Formula & Case & Method & Remark & Minimum Mo-O distance from the solute [Å] & Minimum Mo-Ir distance from the solute [Å] & Bader charge of solute Mo [e] & Molybdenum solute atomic volume from Voronoi analysis [Å^3] \\
\hline
Mo at the Ir(111)/α-quartz SiO₂(0001) coincidence interface with O-terminated SiO₂ & lowest-energy site, one solute atom per 0.83 nm², 13:4 surface unit cell match, twist angle 13.9°, SiO₂ strain -0.4% and -0.4% & r²SCAN & an idealized interface, with no sites tried inside the SiO2; the partner has distorted & 2.04 & 2.64 & 1.54 & 13.2 \\